Computed values

Task: estimate the r²SCAN result for a (100)-oriented Ir<sub>2</sub>Y<sub>5</sub>O<sub>12</sub> surface in C2/m (2 Y termination above 2 O, from the bulk band edges).
Answer: electron affinity 2.59 eV

Task: estimate the HSE result for a (110)-oriented GeB<sub>3</sub> surface in Imma (B termination above 2 B, from the bulk band edges).
Answer: electron affinity 2.81 eV

Task: estimate the HSE result for the (2-1-14) surface of MgInAlF6 in P312 (ending in MgInAlF6 over MgInAlF6, from the bulk band edges).
Answer: electron affinity 2.19 eV

Q: What does HSE give for the (001) facet of silver metagermanate (Ag<sub>2</sub>GeO<sub>3</sub>) in P2<sub>1</sub>2<sub>1</sub>2<sub>1</sub> (Ag termination above O, from the bulk band edges)?
A: The electron affinity is 5.77 eV.

Q: What does HSE give for a (010)-oriented C<sub>5</sub>H<sub>10</sub>N<sub>7</sub>NaO<sub>2</sub> surface in P-1 (H (out of CH) termination above CN, H, half a layer of N, C, CH, H, N, H, C, C (out of CH) and H, from the bulk band edges)?
A: The electron affinity is 0.83 eV.

Q: What does HSE give for a (001)-oriented β-magnesium molybdate surface in C2/m (O (out of MgO) termination above Mo, from the bulk band edges)?
A: The electron affinity is 4.06 eV.

Task: estimate the HSE result for a (10-2)-oriented MgSrP<sub>3</sub>O<sub>2</sub>N<sub>5</sub> surface in P2<sub>1</sub>/c (PN termination above O, from the bulk band edges).
Answer: electron affinity 0.64 eV

Task: estimate the HSE result for a (102)-oriented GaAg<sub>2</sub>BSe<sub>4</sub> surface in I-4 (2 Se termination above Ag<sub>2</sub>GaBSe, from the bulk band edges).
Answer: electron affinity 4.08 eV

Q: What does HSE give for the (010) surface of Ca2BiO2(AsO4) in Cmc21 (ending in 2 O over OAs, from the bulk band edges)?
A: The electron affinity is 3.02 eV.

Task: estimate the HSE result for the (10-11) surface of Ba3Lu4O9 in R32 (ending in 2 O over Ba, from the bulk band edges).
Answer: electron affinity 0.88 eV

Q: What does HSE give for a (100)-oriented Cs<sub>3</sub>SbO<sub>3</sub> surface in P2<sub>1</sub>3 (2 Cs termination above O, from the bulk band edges)?
A: The electron affinity is -0.52 eV.

Q: What does r2SCAN+rVV10 give for a (023)-oriented GeNTe surface in C2/m (N termination above N, N, half a layer of Te and N, from the bulk band edges)?
A: The electron affinity is 3.81 eV.